Calculated properties

## bare Mo(110), reaction MoF6 → MoF5* + F* at a full inhibitor layer of acetylacetone (enol) (bound by Hacac → C5H7O2* + ½ H2; 3.3 per nm²), 1.54 nm² cell
r2SCAN+rVV10 results
reacting Mo-F distance at the transition state (shorter of two): 2.39 Å
reacting Mo-F distance at the transition state (longer of two): 2.47 Å